According to DD-PBE0 on HSE06 geometries, Si on Hf's site next to Sr on Hf's site in HfZrO4 (space group Pc) (polar orthorhombic phase, Hf and Zr in alternate (001) planes, charge -1, spin 1/2, about C1 symmetry, nucleus: Sr with 8 O at 2.35 to 2.93 Å, part of the defect, 4.54 Å from the atom with the most spin) (remark: this charge is never the stable one; the sign means little, as η is near 1) has a ⁸⁷Sr quadrupole coupling e²Qq/h of -67.3 MHz.
According to optB88-vdW//rev-vdW-DF2, the reaction CHOH* → COH* + H* on Al-terminated NiAl(100) (remark: the same calculation in rev-vdW-DF2 missed its lab check) has an E_TS − E_IS, with the adsorbed reactant as initial state of 1.41 eV.
At the DFT-HSE06 level, Ag_Mo point defect in suspended monolayer 2H-MoTe₂ (remark: the spin is unsure; such sites, shapes and spins missed their lab check) shows a net magnetic moment from spin at q = +1 of 4 μ_B and a net magnetic moment from spin at q = 0 of 5 μ_B.
According to DFT-r2SCAN, an H atom (neighbours Zn at 1.61 Å (which has 3 O), Zn at 1.87 Å (4 O); nearest O at 2.53 and 2.53 Å) at an O vacancy with one H 2.4 Å away (charge -1; as H on metal; the missing O was bonded to 2 In and 2 Zn; the metals nearest to the vacant site are In at 1.8 Å, Zn at 2.2 Å, In at 2.4 Å, Zn at 2.4 Å and Zn at 3.5 Å) in amorphous ternary oxide containing indium and zinc in a mole ratio of 1 to 2 (remark: such values missed their lab check, which had only other elements; a learned potential made the glass; it may ionize in a larger cell; metals trap two of the electrons, and in HSE06 such forms are almost never as stable as charge +1) has a ²H quadrupolar coupling constant (C_Q) of 0.061 MHz and an asymmetry η_Q of the quadrupole coupling tensor of 0.25.